- Ta (tantalum metal) [P4$_2$/mnm, No. 136], Zn diffusing interstitially: RPBE on r2SCAN geometries (remark: the same calculation in r2SCAN missed its lab check) height of the highest saddle point above the substitutional configuration of the diffusing atom 3.56 eV
- the reaction SiH3CH3* → SiH2CH3* + H* on Si-terminated TaSi2(10-12) precovered with 7.9 Br per nm², 1.53 nm² cell: rev-vdW-DF2 (remark: not checked against measurements; the surface itself rearranges; an adsorbed state may be short-lived; the layer rearranges into a higher form than its reference, and a lower one may exist; the layer has a lower arrangement that the search missed; may include a further rebuilding of the surface) reaction energy for separately adsorbed reactants and products 0.31 eV
- amorphous mixed oxide of indium, gallium and zinc in the atomic proportions 1:3:2, O atom (bonded to 1 In and 2 Ga at 1.82 to 2.15 Å), defect-free, melt-quenched sample 6: HSE06 on r2SCAN geometries (remark: such values missed their lab check; a learned potential made the glass) ¹⁷O NMR quadrupolar coupling parameter C_Q 4.46 MHz
- outward hopping of atomic oxygen at Si-terminated tetragonal WSi$_2$(112), initial state: most stable site 2.15–4.3 Å deep, final state: most stable subsurface site down to 2.15 Å, moving atom: the most weakly adsorbed of 4 O per cell (4.8 nm⁻²), others remain adsorbed: RPBE on rescaled rev-vdW-DF2 geometries (remark: not checked against measurements; a lower route may have been missed) overall activation energy (no ZPE) 0.71 eV
- hydroxylated hexagonal La$_2$O$_3$(0001) (10.0 OH/nm²), Ta atom (in C8H20N2OTa; bonded to 2 N and O, and to 2 O of the surface) of the adsorbed product of the step O-Ta(NtBu)(NEt2)2* + H2O → O-Ta(NtBu)(NEt2)(OH)* + HNEt2 (earlier: Ta(NtBu)(NEt2)3 binds at O-H and loses NEt2 as HNEt2), adsorbed at an areal density of 0.83/nm²: PBEsol ΔSCF on r2SCAN+rVV10 geometries (remark: not checked against measurements; one of several forms of this termination; the surface is metastable, as it has a lower form; the product may have lower forms; a little less sure, as it converged slowly; less sure for a transition metal in a compound) core-level Ta 4f7/2 binding-energy shift (relative to Ta bonded to 4 N in gaseous Ta(NtBu)(NEt2)3) -0.82 eV
- bulk crystalline InF$_3$ [R-3c], etch reaction InF3(s) + 2 Hacnac(g) → InF(acnac)2(g) + 2 HF(g) (acnac = 4-iminopent-2-en-2-olate): ωB97M-V//r2SCAN+rVV10 (remark: only r2SCAN+rVV10 has a lab check's verdict) overall reaction energy, normalised to the number of atoms removed 2.16 eV
- pristine wurtzite ZnO(10$\bar{1}$0), surface O atom (bonded to 3 Zn, and to C of the adsorbate; 0.3 Å below the adsorbate-free surface's top heavy atom) beside intact adsorbed HCOOH, adsorbed at an areal density of 0.75/nm²: HSE06 ΔSCF on r2SCAN+rVV10 geometries (remark: at best metastable, as a reacted form is lower) O 1s binding energy (referenced to the vacuum level of the adsorbate-free surface, calibrated to one measured line) 536.69 eV, ΔBE(O 1s) vs. the substrate peak 1.32 eV
- bare Ge(100)-p(2×2), buckled-dimer reconstruction, reaction SiH2Cl2 → SiH2Cl* + Cl* (dissociative adsorption), surface cell area 1.28 nm²: r2SCAN+rVV10 r(Si-Ge), bond formed, in the product geometry 2.37 angstrom, r(Cl-Ge), bond formed, in the product geometry 2.22 angstrom
- N monomer on Ag(100): r2SCAN+rVV10 (remark: this method missed its lab check on barriers) lowest hopping diffusion barrier 1.045 eV
- amorphous mixed oxide of indium, gallium and zinc in the atomic proportions 1:3:6, Zn atom (with a share of the trapped electrons; neighbours O at 1.91, 1.96 and 2.48 Å; nearest metal Ga at 2.51 Å; 1.54 Å from the defect) at an O vacancy holding one H (charge -1; as H on metal; the missing O was bonded to 1 In, 1 Ga and 2 Zn; nearest metals Zn at 1.5 Å, Ga at 1.7 Å, Zn at 2.0 Å, In at 2.6 Å and Ga at 3.5 Å): DFT (r2SCAN) (remark: not checked against measurements; a learned potential made the glass; metals trap two of the electrons, and in HSE06 such forms are almost never as stable as charge +1; without the cell's charged background, about 0.2 eV higher per unit of positive charge; with the core hole its sign may differ) Zn 1s binding energy shift in the initial-state approximation, relative to the Zn mean in the pristine film 0.99 eV, initial-state contribution to the Zn 1s binding energy shift, referenced to the same atom with no defect present 0.77 eV
- 4H-carborundum, substitutional Mg on the Si site next to substitutional vanadium on the Si site, 4H polytype, charge +1, spin 1, on the hexagonal site of Si and the quasi-cubic site of Si, about Cs symmetry, nucleus: Mg with 4 C at 2.09 to 2.16 Å, part of the defect, 2.12 Å from the atom with the most spin: PBEsol on HSE06 geometries ²⁵Mg NQCC -5.84 MHz, spin-up minus spin-down electron count in the atom's Voronoi cell 0.084 electrons
- wurtzite gallium(III) nitride [P6$_3$mc, No. 186], Mn–vacancy defect pair (MnGa–VGa), charge -3, spin 2, about Cs symmetry, nucleus: Ga with 4 N at 1.92 to 1.96 Å, 3.19 Å from the atom with the most spin, mean of 2 alike: DD-PBE0 on HSE06 geometries (remark: may be spin-contaminated) e²qQ/h for ⁶⁹Ga -7.59 MHz, spin-up minus spin-down electron count in the atom's Voronoi cell 0.010 electrons
- ordered AlSb$_{0.75}$As$_{0.25}$ [P$\bar{4}$3m, No. 215], substitutional Ni on the Al site (NiAl), ordered phase of the alloy, optimal growth conditions for incorporation, chemical potentials of -0.86 eV (Ni) and -0.48 eV (Al) relative to their elemental references: r2SCAN+rVV10 with HSE06 band edges (remark: not checked against measurements) ΔE$_f$(q = 0) with the Fermi energy at the VBM 2.47 eV, ΔE$_f$(q = -1) with the Fermi energy at the VBM 2.83 eV, ΔE$_f$(q = -2) with the Fermi energy at the VBM 4.31 eV, ΔE$_f$(q = -3) with the Fermi energy at the VBM 6.42 eV, defect formation energy E^f for a mid-gap Fermi level 2.12 eV
- HCHO* → HCO* + H* on Mo(110) precovered with 6.2 Br/nm², 1.12 nm² surface supercell: harmonic transition-state theory on r2SCAN+rVV10//rev-vdW-DF2 (remark: the same calculation in rev-vdW-DF2 missed its lab check on clean surfaces' barriers) log10(k$_f$/s⁻¹) at 200 °C 10.9, log10(k$_f$/s⁻¹) at 300 °C 11.3, log10(k$_f$/s⁻¹) at 400 °C 11.6, log10(k$_{rev}$/s⁻¹) at 300 °C, per site at unit coverages 2.9
- reaction of aqueous OH⁻ and N(CH$_3$)$_4$⁺ with SiH(SiH$_3$)$_2$-H that breaks its Si-H bond (a cluster representing silicon), extra explicit H2O: 3, etchant: 1 mol/L, preassociated, mechanism: associative: r2SCAN-D4/SMD//B3LYP-D4 (remark: this method missed its lab check; the change with temperature is unreliable; rough, as its top isn't a saddle) log₁₀(k$_{TST}$/s⁻¹) per bond (80 °C, [preassociated etchant] = 1 M) 1.2
- gaseous SiClBrI, name: bromochloroiodosilyl radical: binary-encounter-Bethe (BEB) theory on G0W0 levels//ωB97X-D3(BJ) (remark: not checked against measurements) electron-impact TICS at 10 eV 0.145 Å², electron-impact TICS at 12 eV 1.09 Å², electron-impact TICS at 15 eV 3.82 Å², electron-impact TICS at 20 eV 8.03 Å², electron-impact TICS at 30 eV 13.0 Å², electron-impact TICS at 50 eV 16.1 Å²
- Ga diffusion along the Σ7 (21-30)[0001] symmetric tilt grain boundary in hcp Ru: RPBE (remark: the same calculation in r2SCAN missed its lab check) relative energy of substitutional Ga, referenced to the most stable Ga state there 0.00 eV, ΔE(Ga_Ru–V_Ru) vs. the lowest-energy Ga configuration there 0.77 eV, interstitial or interstitialcy Ga defect energy, with the most stable Ga state there as zero 1.31 eV
- cubic yttrium(III) oxide, Ca–N defect pair (CaY–NO), charge +2, spin 1, on the Y site with 6 O at a mean 2.28 Å, about C1 symmetry, nucleus: N with 1 O at 1.26 Å, 1 Ca at 2.45 Å and 2 Y at 2.67 to 2.70 Å, part of the defect and with the most spin: hybrid DFT (HSE06) a$_{iso}$(¹⁴N) 19.6 MHz, nitrogen-14 anisotropic hyperfine parameter (A∥ − a)/2 -18.4 MHz, ¹⁴N NQCC 2.00 MHz, η$_Q$ 0.12, spin-up minus spin-down electron count in the atom's Voronoi cell 1.318 electrons, s contribution to the site's PAW-sphere spin magnetisation 0.030 electrons
- C$_2$H$_4$ adsorbed on Rh(100), 1.16 nm² surface supercell: rev-vdW-DF2 (remark: at best metastable in rev-vdW-DF2; a forced packing, past saturation) φ (coverage 7.7 nm⁻²) 3.91 eV, average Bader charge per adsorbate at a coverage of 7.7 nm⁻² -0.19 e
- zinc-blende ZnS(110), with one H2S for each top Zn, a third of them split into SH and H, band of the Mo-O stretch of O bonded to Mo (the lower in wavenumber of 2 such; one mode per cell) at the reacting site after the step S-H* + MoO2Cl2 → S-MoO2Cl* + HCl, 1.2 nm² cell: DFT (PBEsol) (remark: the product may have lower forms) ω$_{harm}$ 909 1/cm
- AlN (space group P63mc) doped with 1.3×10²¹ cm⁻³ P (2.78% of the N sublattice), periodic dopants in charge state q = 0, undoped lattice parameters from r2SCAN, w/o SOC: LAK on r2SCAN geometries (remark: not checked against measurements) conduction band velocity normalized to the undoped band's at the level one electron per dopant would reach (corrected for the dopant array's band folding) 0.96, spectral weight retained by the unfolded CB at the energy that one electron per dopant would fill it to 81 %, P character of the conduction band at the Fermi level corresponding to one electron per dopant 2.2 %, conduction-band character from the original atom on the dopant site before substitution, at the one-electron-per-dopant Fermi level 0.9 %
- intermediate in the gas-phase exchange of ligands between MoOCl$_3$ and Zn(C$_2$H$_5$)$_2$ to give MoO(C$_2$H$_5$)Cl$_2$ and Zn(C$_2$H$_5$)Cl, doublet, with both the old and the new bonds, off the path: PW6B95-D3(BJ)//ωB97X-D3(BJ) (remark: not checked against measurements) H$_{rel}$ (298 K, separated reactants as zero) -71.8 kJ mol⁻¹
- B replacing one Si atom near the interface of the SiO$_2$/Si(001) stack after H addition, Si side of interface 1, d = 0.6 Å: HISS (remark: one site in one model; one charge is only metastable; the same calculation in HSE06 missed its lab check) (+1/0) charge transition level above the Si VBM -1.54 eV, (0/-1) charge transition level above the Si VBM 3.77 eV, (0/-2) charge transition level above the Si VBM 2.54 eV
- Al2SbAs [P-4m2], K on Al's site, an ordered alloy: DD-RSH-CAM nearest-neighbour K–As distance, charge state +1 3.09 angstrom, displacement of K from the lattice site in charge state +1 0.99 angstrom, nearest-neighbour K–As distance, charge state 0 2.90 angstrom, displacement of K from the lattice site in charge state 0 1.05 angstrom, nearest-neighbour K–As distance, charge state -1 2.91 angstrom, displacement of K from the lattice site in charge state -1 1.08 angstrom